Calculated properties

HSE06 run on SrCrN3 (space group Cmcm) finished: calculated E_gap = 0.00 eV
HSE06 run on O8 Se2 Zr1 (space group Pnma) finished: calculated E_gap = 4.88 eV
HSE06 run on YbCmS3 (space group Cmcm) finished: calculated E_gap = 1.54 eV
HSE06 run on C32H22O2 (space group P-1) finished: calculated E_gap = 1.94 eV
HSE06 run on As2 Cs1 Pa1 (space group R-3m) finished: calculated E_gap = 1.88 eV
r²SCAN run on Ca4 Ge3 Ni4 (space group Cmcm) finished: calculated E_gap = 0.00 eV
HSE06 run on F9 Fe10 O11 (space group P1) finished: calculated E_gap = 1.01 eV
HSE06 run on K3Np2O5F2 (space group I4/mmm) finished: calculated E_gap = 2.62 eV
HSE06 run on Tl5AcSe4 (space group C2/m) finished: calculated E_gap = 0.94 eV
r²SCAN+U run on Cr1 O12 P3 Sr1 Ti1 (space group R3c) finished: calculated E_gap = 2.59 eV
HSE06 run on Ac1 Mg2 N4 Nb1 (space group Pmn21) finished: calculated E_gap = 3.04 eV
r²SCAN run on O3 Si1 Sn1 (space group P2/c) finished: calculated E_gap = 2.83 eV
HSE06 run on C20H17O2P (space group Cc) finished: calculated E_gap = 4.29 eV
HSE06 run on C1 Sr1 Zn1 (space group C2/m) finished: calculated E_gap = 0.00 eV
HSE06 run on NH4Al(BH4)4 (space group Fddd) finished: calculated E_gap = 8.00 eV
HSE06 run on Cl4 F2 Tl2 U1 (space group C2/m) finished: calculated E_gap = 3.62 eV
HSE06 run on Ba1 O3 Pu1 (space group Pnma) finished: calculated E_gap = 2.56 eV
GW (G₀W₀@r²SCAN) run on C3 O9 Y2 (space group I213) finished: calculated E_gap = 9.07 eV
HSE06 run on monoclinic SF6 finished: calculated E_gap = 9.20 eV
r²SCAN run on Am1 La4 N5 (space group I4) finished: calculated E_gap = 0.00 eV
HSE06 run on Ba2 La1 O6 Pu1 (space group P21/c) finished: calculated E_gap = 3.24 eV
HSE06 run on BiMnF5 (space group C2/c) finished: calculated E_gap = 4.18 eV
HSE06 run on H1 K2 Sb1 Sn1 (space group P21/m) finished: calculated E_gap = 0.95 eV
HSE06 run on Ag1 B1 Cl4 (space group P-42c) finished: calculated E_gap = 5.30 eV